First-principles data

With strained cells' levels (r²SCAN, without spin-orbit coupling), we obtain for tetragonal AgMg₂GaS₄ in I4̄2m, no. 121 a hole deformation potential of 0.8 eV.

With strained cells' levels (r²SCAN, without spin-orbit coupling), we obtain for GaAlN2 in P3m1 a hole deformation potential of 3.3 eV.

With strained cells' levels (r²SCAN, without spin-orbit coupling), we obtain for Zn2TeS in Cm a hole deformation potential of 3.0 eV.

Calculations on cubic Ba₂InSbO₆ in Fm3̄m, no. 225 with strained cells' levels (r²SCAN, without spin-orbit coupling) yield a hole deformation potential of 2.3 eV.

With strained cells' levels (r²SCAN, without spin-orbit coupling), we obtain for orthorhombic Ta₂Pt₃Se₈ in Pbam, no. 55 a hole deformation potential of 1.5 eV.

Calculations on HgBe2Se3 in Cc with strained cells' levels (r²SCAN, without spin-orbit coupling) yield a hole deformation potential of 1.5 eV.

Calculations on tetragonal Li₂PbGeS₄ in I4̄2m, no. 121 (temperature: 600, bands: hse06, carriers: holes, doping: 19) with strained cells' levels (r²SCAN, without spin-orbit coupling) yield a hole deformation potential of 0.9 eV.

With strained cells' levels (r²SCAN, without spin-orbit coupling), we obtain for Mg7SiN6 in Ibam a hole deformation potential of 2.4 eV.

Calculations on ZnSiSb2 in I-42d with strained cells' levels (r²SCAN, without spin-orbit coupling) yield a hole deformation potential of 2.1 eV.

With strained cells' levels (r²SCAN, without spin-orbit coupling), we obtain for CuPt-ordered Ga₀.₅Al₀.₅As in R3m, no. 160 a hole deformation potential of 3.0 eV.

With strained cells' levels (r²SCAN, without spin-orbit coupling), we obtain for antiperovskite Mg₃AsN a hole deformation potential of 1.9 eV.

With strained cells' levels (r²SCAN, without spin-orbit coupling), we obtain for orthorhombic Rb₂SnP₂ in Ibam, no. 72 a hole deformation potential of 1.2 eV.